| crystal | space group | system | method | electron effective mass [m_e] |
|---|---|---|---|---|
| ordered Sn<sub>0.5</sub>Ge<sub>0.25</sub>Si<sub>0.25</sub>O<sub>2</sub> | I-4 | +1.6% biaxial strain parallel to (110), zero out-of-plane strain | revTPSS | 0.19 |
| InGa<sub>2</sub>N<sub>3</sub> | Cm | -3% uniaxial strain parallel to [010] | GLLB-SC | 0.13 |
| ordered Ge<sub>0.25</sub>Si<sub>0.75</sub>C | P3m1 | -0.75% uniaxial strain parallel to [0001] | GLLB-SC | 0.37 |
| ordered MoS<sub>0.5</sub>SeTe<sub>0.5</sub> | Cm | -1.2% uniaxial strain parallel to [001] | r2SCAN+D3(BJ) | 0.63 |